DFT results

Al2ReN4 (I-4) by r²SCAN → density 5.45 g/cm³, energy above competing phases 327 meV/atom
Cs$_{3}$Cu$_{8}$Se$_{8}$ (Cm), spin polarisation off by r2SCAN+rVV10 → density 5.52 g/cm³, cohesive energy 3.53 eV/atom, states at Fermi level 0.639 per eV per atom
VCr$_{2}$B$_{2}$C (Cmmm) by r²SCAN → density 6.08 g/cm³, energy above competing phases 13 meV/atom, cohesive energy 5.75 eV/atom, states at Fermi level 0.44 per eV per atom
LiCoVO$_{4}$ (Imma) by r2SCAN+U → density 4.27 g/cm³, energy above competing phases 0 meV/atom [measured: LiCoVO4 (spinel, Fd-3m): density = 4.238 g/cm³ (X-ray density)]